Calculated properties

DD-PBE0 on HSE06 geometries run on GaInO₄Zn (space group P2/m), indium-site vacancy, Ga and Zn ordered in rows, charge 0, spin 1/2, on the In site with 6 O at a mean 2.19 Å, about C1 symmetry, nucleus: In with 6 O at 2.08 to 2.39 Å, 3.13 Å from the atom with the most spin (remark: the state is in doubt; the isotropic part lacks core polarization) finished: Fermi contact hyperfine parameter a of ¹¹⁵In = -20.6 MHz, axial hyperfine parameter b for indium-115 (with A∥ = a + 2b) = -0.28 MHz
r2SCAN+rVV10 run on RhAl(001)/PbTiO₃(001)/RhAl(001) capacitor (P4mm film, Rh-terminated electrodes) under short-circuit boundary conditions, 17 cation planes thick, ending in TiO2, CsCl-type RhAl strained to fit the film, abrupt single-domain model, at the interface that the polarization points toward (remark: not checked against measurements; the electrode is strained by up to 7.8%) finished: 2D density of O(film)···Rh(electrode) close contacts = 13.3 per nm², shortest O(film)–Rh(electrode) distance = 2.16 Å, mean interfacial bond length between film O and electrode Rh = 2.16 Å, 2D density of Ti(film)···Rh(electrode) close contacts = 26.6 per nm², shortest Ti(film)–Rh(electrode) distance = 2.72 Å, mean interfacial bond length between film Ti and electrode Rh = 2.72 Å
r2SCAN+rVV10 run on DMAC (AlMe2Cl) on bare Nb(110), coverage 0.81 per nm², intact (remark: at best metastable, as a reacted form is lower in r2SCAN+rVV10) finished: energy cost of deforming the surface to its adsorbed geometry = 0.28 eV, molecular deformation energy on adsorption = 1.39 eV, interaction energy (E_int) of the distorted fragments, adsorbate and surface = -3.91 eV, ΔEc,nl on adsorption (nonlocal dispersion term) = -0.44 eV
HSE run on zinc-blende GaSb (space group F-43m), La on Ga's site (remark: an unsure finite-size correction; not converged with the cell's size; spin-orbit coupling matters here, and is left out; less sure for a partly filled d or f shell; a charge may not be stable) finished: E(+2/0) - E_VBM = 0.11 eV, E_CBM - E(+2/0) = 0.77 eV
harmonic transition-state theory on r2SCAN+rVV10//rev-vdW-DF2 run on the reaction CH3CN* → CH2CN* + H* on Cu(111) (remark: the same calculation in rev-vdW-DF2 missed its lab check on barriers) finished: log10(kf/s⁻¹) at 200 °C = 1.2, log10(kf/s⁻¹) at 300 °C = 3.2, log10(kf/s⁻¹) at 400 °C = 4.5, log10 of the backward rate constant in site⁻¹ s⁻¹ at 300 °C and unit coverages = 6.0, log10 of the reactive sticking coefficient at 300 °C = -6.6
PBE0-D3(BJ)//ωB97X-D3(BJ) run on gas-phase ion-pair formation e⁻ + GeMe2(NH2)2 → GeMe2(NH2)⁺ + NH2⁻ + e⁻ (remark: not checked against measurements) finished: 0 K thermochemical threshold energy = 9.00 eV
PBE0-D3(BJ)//ωB97X-D3(BJ) run on gas-phase dissociative electron attachment e⁻ + Bi(NMe2) → Bi⁻ + NMe2 (remark: not checked against measurements; a ground state's spin is unsure) finished: 0 K thermochemical threshold energy = 0.42 eV
r2SCAN-D4//ωB97X-D3(BJ) run on Ru(CO)₄⁻ + H dissociation channel of electron attachment to an isolated RuH(CO)₄ molecule (remark: not checked against measurements) finished: 0 K thermochemical threshold energy = 0.24 eV
ωB97M-V//ωB97X-D3(BJ) run on gaseous SnF(NH2), name: amidofluorotin finished: ΔE_relax (cation, neutral geometry → cation geometry) = -0.77 eV, ΔE_relax (anion, neutral geometry → anion geometry) = -0.29 eV
GGA-PBEsol run on AlNi (space group Pm3̄m), hafnium substitutional on nickel (remark: not checked against measurements) finished: relative formation energy of Hf (most stable site = 0) under extreme Ni-rich conditions, at which a native defect forms at no energy cost = 3.04 eV, relative formation energy of Hf (most stable site = 0) under extreme Al-rich conditions, at which a native defect forms at no energy cost = 1.05 eV, ΔEf relative to the most stable Hf site (midpoint chemical potentials) = 2.04 eV
r2SCAN+rVV10 run on Sc-substituted AlN in the zinc blende structure, with a Sc cation site fraction of 4.17%, stress-free, one quasi-random Al46Sc2N48 cell finished: unit-cell parameter a = 4.386 Å
LC-ωPBE-D3(BJ)/SMD//B3LYP-D4 run on aqueous cleavage of the Si-O bond of SiH-O at a corner of the cage Si4O6, whose other corners bear H (a cluster model of hydrogen silsesquioxane) by HF, 3 further explicit waters, etchant at 1 mol/L, associative path (remark: this method missed its lab check; in ωB97M-V/SMD it lies below a neighboring minimum, so is no barrier from that side) finished: free energy at 25 °C of the transition state TS2 for Si–O cleavage with 2-fold H transfer relative to the reactants at infinite separation = 16.0 kJ/mol
detailed balance with unit sticking on RPBE//rev-vdW-DF2 run on SiH₄(ads) on Ni(111) (remark: the same calculation in rev-vdW-DF2 missed its lab check on binding energies; some starts fell apart, so it may be short-lived) finished: log10 of the desorption rate constant in s⁻¹ at 200 °C = 3.7, log10 of the desorption rate constant in s⁻¹ at 300 °C = 5.6, log10 of the desorption rate constant in s⁻¹ at 400 °C = 6.9
transition-state theory on r2SCAN+rVV10 run on a-HfO₂ with a surface OH coverage of 6.7 per nm², reaction O-H* + Hf(NMe2)4 → O-Hf(NMe2)3* + HNMe2 (Hf(NMe2)4 = tetrakis(dimethylamido)hafnium) at a full inhibitor layer of hexamethyldisilazane (bound by SiMe3(NHSiMe3) + H* → SiC3H9* + SiC3H11N; 2.5 per nm²), less one molecule per cell,, 1.19 nm² cell, gas at 10 Pa (remark: not checked against measurements; from a constrained structure, not a true saddle; one patch of a glass that a learned potential made; the top may be a constrained point on the way into the layer; with estimated vibrations) finished: activation energy of the reaction from the adsorbed state, from the local Arrhenius slope at 250 °C = 0.17 eV, lg(A/s⁻¹) for the forward reaction of the adsorbed reactant, T = 250 °C = 12.1, log k (base 10, k in s⁻¹) for the surface reaction from the adsorbed state at 250 °C = 10.4, log10 of the reverse rate constant in s⁻¹ at 250 °C = 11.6, log10 of the reactive sticking probability at 250 °C = -0.2
rev-vdW-DF2 run on SiH2Br2 adsorbed on Si-terminated C54-TiSi2(111) (remark: this method missed its lab check on binding energies; some starts fell apart, so it may be short-lived) finished: harmonic Gibbs free energy of adsorption at 10 Pa and 200 °C = 0.64 eV, harmonic Gibbs free energy of adsorption at 10 Pa and 300 °C = 0.89 eV, harmonic Gibbs free energy of adsorption at 10 Pa and 400 °C = 1.14 eV
r²SCAN run on tetragonal ZrO₂ (P42/nmc) with cation sites 6.25% occupied by Sn and O sites 1.56% vacant, uncompensated, stress-free, one quasi-random Zr30Sn2O63 cell (remark: not checked against measurements) finished: orientationally averaged ε∞ = 5.12